{"formula": "OH-terminated α-cristobalite SiO2(101), 4.9 single SiOH/nm²", "case": "reaction O-H* + Mn(iPr-amd)2 → O-Mn(iPr-amd)* + HiPr-amd (first ligand exchange; iPr-amd = N,N'-diisopropylacetamidinato), periodic surface cell, 1.63 nm²", "xc": "r2SCAN+rVV10", "ΔZPE‡ (transition state minus adsorbed state) [eV]": -0.09, "ΔE_ZPE of the TS with respect to the separated reactants [eV]": -0.10, "zero-point correction to E_ads before reaction [eV]": -0.01}